Calculated properties

hybrid DFT (HSE06) predicts that a gallium substitutional on mercury in NiHgF6 (R-3, rhombohedral) (1 out of 4) has a theoretical largest energy gap near the Fermi level of 1.456 eV, a theoretical energy of the lowest unoccupied state relative to the highest occupied state of 0.000 eV, a net magnetic moment of the simulation cell (spin only) of 1 μB and a largest atomic spin magnetic moment of 0.510 μB.
MS-PBEl gives a neutral missing titanium atom (6-fold site) in Ba2Ti5O9 (P4/mmm, tetragonal) (32-atom supercell, referenced to the pure elements) (remark: doubtful: it includes the strain energy of another functional's geometry) a ΔE_f of 7.65 eV.
OFR2 gives Mg3Au2In (P4/mmm, tetragonal) a V/N of 18.8 Å³ per atom.
hybrid DFT (HSE06) predicts that BeZnS2 (Pna21, orthorhombic) has a theoretical bandgap energy of 4.65 eV.
PBEsol+D3(BJ) gives a (010)-oriented TeSe surface (P212121, orthorhombic) (6.6 Å thick film) an ionization energy of 4.56 eV.
DFT (r2SCAN) gives a gold substitutional on copper in stannite-type Cu2CdGeTe4 (1 out of 8) a lattice parameter along the a axis of 6.211 angstrom, a c-axis lattice parameter of 12.04 angstrom, an average of the 4 shortest interatomic distances from the doping site of 2.711 angstrom and a change in average atomic volume of 1.267 %.
PET-OMat-S (machine-learned potential) predicts that a lead substitutional on bismuth in NaBiZr2O6 (R3, rhombohedral) (1 out of 4) has a substitution energy E_sub of 0.76 eV.
rVV10 gives Mo4S2TeSe5 (Pm, monoclinic) an enthalpy of formation of -0.62 eV/atom.